## NiSi (nickel monosilicide) (Pnma, No. 62), randomly distributed Sn_Si substitutional defects, concentration 12% on the silicon sublattice, 6.2 per 100 sites overall
DFT (PBEsol) results
typical distance from Sn to the nearest Sn: 3.21 Å
typical distance from Sn to the nearest Si: 2.83 Å
typical distance from Sn to the nearest Ni: 2.45 Å
typical distance from Si to the nearest Si: 2.67 Å
typical distance from Si to the nearest Ni: 2.28 Å
typical distance from Ni to the nearest Ni: 2.59 Å